DFT results

compound	symmetry	functional	result
YPd2Sb	Fm-3m	r2SCAN	mass density 9.05 g cm⁻³; signed distance to the hull of all other phases (positive above) 118 meV/atom; atomisation energy per atom 4.61 eV/atom; DOS at EF 0.29 per eV per atom
PbAs2O6	P-31m	an optimally tuned hybrid with spin-orbit coupling	theoretical VBM–CBM gap 4.52 eV
calcium palladium arsenide Ca2PdAs	Fm-3m, No. 225	r2SCAN, for the best-conducting or the mean polarisation	ħω at interband Im ε = 1 (best-conducting or mean polarization) 0.67 eV; energy of the lowest-lying plasmon mode for the most conducting or the mean polarization 10.81 eV
Rb2ScOF3	Immm	r2SCAN	mass density 3.98 g cm⁻³; atomisation energy per atom 4.94 eV/atom
petedunnite (ZnCaSi2O6)	-	DD-r2SCANH with spin-orbit coupling	DD-r²SCANH Eg(min. direct) − Eg(fundamental) 0.20 eV
SrZnF4	I41/a	DD-r2SCANH with spin-orbit coupling	DD-r²SCANH Eg(min. direct) − Eg(fundamental) 0.00 eV
double perovskite NbInCa2O6	-	DD-r2SCANH with spin-orbit coupling	DD-r²SCANH Eg(min. direct) − Eg(fundamental) 0.21 eV
silver bismuth mercury sulfide AgBiHgS3	Cc, No. 9	HSE06	theoretical VBM–CBM gap 1.85 eV
NiAs-type TiAs	P63/mmc, No. 194	r2SCAN	flat-surface absorptance averaged over the solar spectrum 51 %; −Re(ε)/Im(ε) at a wavelength of 800 nm 0.00; R at 800 nm 45 %; visible light transmittance of a film 10 nm thick 29 %
radium nickel sulfide RaNiS2	Cmcm, No. 63	r2SCAN+rVV10	volume 24.9 Å³ per atom
sodium platinum silicide NaPtSi	Pnma, No. 62	r2SCAN+rVV10	mass density 8.12 g cm⁻³; signed distance to the hull of all other phases (positive above) 3 meV/atom; atomisation energy per atom 4.61 eV/atom; DOS at EF 0.26 per eV per atom
tin vanadium sulfide SnVS2	P-6m2, No. 187	r2SCAN+rVV10	net magnetization 0.00 μB/atom
Zn3P2F2	P2	r2SCAN+rVV10	formation energy from the elements -1.22 eV/atom
mercury platinum oxide HgPtO2	C2/m, No. 12	r2SCAN+D4	formation energy from the elements -0.40 eV/atom
La-Rh-Cd compound La2Rh2Cd	P4/mbm, No. 127	r2SCAN+rVV10	net magnetization 0.00 μB/atom
OsSiS	Pmn21, No. 31	PBEsol	net magnetization 0.00 μB/atom